{"formula": "YScMo2C3", "sg": "Cm", "xc": "DFT (r2SCAN)", "reflectivity at 450 nm [%]": 45, "reflectivity at 550 nm [%]": 45, "reflectivity at 633 nm [%]": 45, "reflectivity at 650 nm [%]": 45}
{"formula": "W3MoTe2Se6", "sg": "P3m1", "xc": "r2SCAN+rVV10", "conduction-band effective mass parallel to the ab plane [m_0]": 0.51}
{"formula": "GdCr2Al20", "sg": "Fd-3m", "xc": "DFT (r2SCAN)", "heat of formation [eV per atom]": -0.15}
{"formula": "Rh3SnBi2", "sg": "Cmcm", "xc": "DFT (r2SCAN)", "interband contribution to ε2 at 0.5 eV": 50, "interband contribution to ε2 at 0.75 eV": 33, "interband contribution to ε2 at 1 eV": 32, "interband contribution to ε2 at 1.25 eV": 27, "interband contribution to ε2 at 1.5 eV": 18, "interband contribution to ε2 at 2 eV": 12}
{"formula": "Ba6SrIr", "sg": "C2/c", "xc": "DFT (r2SCAN)", "Ir magnetic moment [Bohr magnetons]": 0.07}
{"formula": "TaPtAl", "sg": "I4mm", "xc": "DFT (r2SCAN)", "occupation n_5d per Ta atom": 4.1, "barycentre of the filled part of the Ta 5d band referenced to the Fermi energy [eV]": -2.69, "occupation n_5d per Pt atom": 9.0, "barycentre of the filled part of the Pt 5d band referenced to the Fermi energy [eV]": -4.61, "occupation n_3p per Al atom": 2.3, "barycentre of the filled part of the Al 3p band referenced to the Fermi energy [eV]": -4.61}
{"formula": "Li2Ba2ThS5", "sg": "C2/m", "xc": "r2SCAN+rVV10", "single-crystal elastic constant C44 [GPa]": 29.7, "single-crystal elastic constant C55 [GPa]": 21.4, "single-crystal elastic constant C66 [GPa]": 34.1, "single-crystal elastic constant C15 [GPa]": 2.2, "single-crystal elastic constant C25 [GPa]": -0.1, "single-crystal elastic constant C35 [GPa]": 4.0}
{"formula": "MnRh4Al3", "sg": "Pmmm", "xc": "DFT (r2SCAN)", "interband contribution to ε2 at 3 eV": 13, "interband contribution to ε2 at 5 eV": 6.2}
{"formula": "HfTaCo", "sg": "Ima2", "xc": "DFT (r2SCAN)", "Re(ε) at 633 nm": -3.1, "ε″(633 nm)": 27}
{"formula": "NiPdPt4", "sg": "P4/mmm", "xc": "DFT (r2SCAN)", "Re(ε) at 633 nm": -20, "ε″(633 nm)": 21}
{"formula": "Ta2Ga5", "sg": "P4/mbm", "xc": "DFT (r2SCAN)", "interband contribution to ε2 at 0.5 eV": 46, "interband contribution to ε2 at 0.75 eV": 45, "interband contribution to ε2 at 1 eV": 41, "interband contribution to ε2 at 1.25 eV": 32, "interband contribution to ε2 at 1.5 eV": 34, "interband contribution to ε2 at 2 eV": 23}
{"formula": "LaMgCu2Zn2", "sg": "P-3m1", "xc": "DFT (r2SCAN)", "lanthanum 5d density of states at the Fermi energy per eV per lanthanum atom": 1.60, "lanthanum 4f density of states at the Fermi energy per eV per lanthanum atom": 0.11, "copper 3d density of states at the Fermi energy per eV per copper atom": 0.094, "zinc 3d density of states at the Fermi energy per eV per zinc atom": 0.010}
{"formula": "Hf4C2SbTe", "sg": "P-6m2", "xc": "DFT (r2SCAN)", "single-crystal elastic constant C11 [GPa]": 236, "single-crystal elastic constant C12 [GPa]": 112, "single-crystal elastic constant C13 [GPa]": 102, "single-crystal elastic constant C33 [GPa]": 283, "single-crystal elastic constant C44 [GPa]": 119}
{"formula": "Sc6MgSb2", "sg": "P-62m", "xc": "DFT (r2SCAN)", "shortest Sc–Mg bond length [Å]": 2.90, "shortest Sc–Sb bond length [Å]": 2.92}
{"formula": "C13H14Cl2F6N3P", "sg": "P-1", "xc": "r2SCAN+rVV10", "average Bader charge of C [e]": 0.30, "average Bader charge of H [e]": 0.11, "average Bader charge of P [e]": 3.99, "average Bader charge of N [e]": -1.31, "average Bader charge of Cl [e]": -0.23, "average Bader charge of F [e]": -0.83}
{"formula": "Th3Pt4", "sg": "R-3", "xc": "DFT (r2SCAN)", "Re(ε) at 633 nm": -0.74, "ε″(633 nm)": 17}
{"formula": "K3Ag2HP4O14", "sg": "P-1", "xc": "DFT (r2SCAN)", "energy above hull (E_hull) [meV/atom]": 2, "cohesive energy per atom [eV per atom]": 4.66, "density ρ [g/cc]": 3.22}
{"formula": "Ca3RhC4", "sg": "C2/m", "xc": "DFT (r2SCAN)", "optical absorption per unit volume of a small spherical particle in water between 400 and 700 nm [μm²/μm³]": 13, "optical absorption per unit volume of a small spherical particle in water between 700 and 1350 nm [μm²/μm³]": 7.0}
{"formula": "Cu3AsO6", "sg": "P-1", "xc": "DFT (r2SCAN)", "heat of formation [eV per atom]": -0.86}
{"formula": "GdP7", "sg": "P21/c", "xc": "DFT (r2SCAN)", "average gadolinium spin moment with its induced spin polarisation included [Bohr magnetons]": 7}
{"formula": "ScFeIn5", "sg": "P4/mmm", "xc": "DFT (r2SCAN)", "average Bader charge of Sc [e]": 1.39, "average Bader charge of Fe [e]": -0.10, "average Bader charge of In [e]": -0.26}
{"formula": "KNpN2", "sg": "C2/m", "xc": "DFT (r2SCAN)", "theoretical electronic band gap [eV]": 1.35}
{"formula": "Pt6Bi2As", "sg": "C2/m", "xc": "DFT (r2SCAN)", "interband contribution to ε2 at 3 eV": 17, "interband contribution to ε2 at 5 eV": 9.6}
{"formula": "Ti2VCu", "sg": "P4/mmm", "xc": "DFT (r2SCAN)", "Re(ε) at 633 nm": 5.4, "ε″(633 nm)": 20}